First-principles data

Q: What does r2SCAN+rVV10 give for Pt5Ni4Au in P4/mmm (remark: doubtful: it includes the strain energy of another functional's geometry)?
A: The formation energy per atom is -0.09 eV/atom.

Q: What does HSE06 give for monoclinic Cu2HgHfS3Se in Cm (remark: doubtful: it includes the strain energy of another functional's geometry)?
A: The formation energy per atom is -0.73 eV/atom.

Q: What does rev-vdW-DF2 give for Ru2O2BrCl3 in C2?
A: The formation energy per atom is -0.89 eV/atom.

Q: What does PBEsol give for orthorhombic ordered Hg0.5Zn0.5SnSb2 in Ama2?
A: The formation energy per atom is 0.04 eV/atom.

Q: What does PBEsol give for Pb2MgZnS4 in Pmm2?
A: The formation energy per atom is -0.71 eV/atom.

Q: What does r2SCAN+D4+SOC give for orthorhombic ordered CdSe0.125Te0.875 in Pmm2?
A: The formation energy per atom is -0.55 eV/atom.

Q: What does r2SCAN+D3(BJ) give for trigonal NbV2S2Se4 in P3m1 (spins ferromagnetic) (remark: doubtful: it includes the strain energy of another functional's geometry)?
A: The formation energy per atom is -0.99 eV/atom.

Q: What does AM05 give for trigonal LiLaPt2Al2 in P-3m1 (remark: doubtful: it includes the strain energy of another functional's geometry)?
A: The formation energy per atom is -0.88 eV/atom.

Task: estimate the r2SCAN result for β-CuCNS in P6_3mc.
Answer: formation energy per atom 0.08 eV/atom

Q: What does MACE-MPA-0 (machine-learned potential) give for monoclinic Co6Ga2Al in C2/m?
A: The formation energy per atom is -0.13 eV/atom.

Q: What does PBEsol give for tetragonal Sr2Co2O5 in P4/mmm (remark: doubtful)?
A: The formation energy per atom is -1.88 eV/atom.

Task: estimate the HSE06 result for cubic LiHfRhGe in F-43m.
Answer: formation energy per atom -0.90 eV/atom

Task: estimate the vdW-DF-C09 result for rhombohedral Sc2GeCl2 in R-3m.
Answer: formation energy per atom -1.79 eV/atom

Task: estimate the PBEsol result for orthorhombic TaCo6Ag5 in Cmmm.
Answer: formation energy per atom 0.37 eV/atom

Q: What does r2SCAN give for trigonal HfSn2WSe8 in P3m1 (remark: doubtful: it includes the strain energy of another functional's geometry)?
A: The formation energy per atom is -0.63 eV/atom.

Task: estimate the PET-OMat-S (machine-learned potential) result for monoclinic IrSn in P2_1/c.
Answer: formation energy per atom -0.06 eV/atom